TaNbP₂ (tantalum niobium phosphide) (Imm2) | DFT-PBEsol | volume per atom: 15.5 Å³ per atom
TlNiHf₂F₁₁ (thallium nickel hafnium fluoride) (P-1) | PBE+U | volume per atom: 15.0 Å³ per atom
LiVSe₂ (lithium vanadium selenide) (R-3m) | PET-OMat-S (machine-learned potential) | volume per atom: 18.6 Å³ per atom
intermetallic NbTi (Pm-3m) | DFT-PBE | volume per atom: 17.6 Å³ per atom